First-principles data

tetragonal MgO6ReSr2 (I4/m, tetragonal) by r²SCAN => mean Bader basin volume (Sr) 15.8 Å³, mean Bader basin volume (Mg) 4.4 Å³, mean Bader basin volume (Re) 9.0 Å³, mean Bader basin volume (O) 12.9 Å³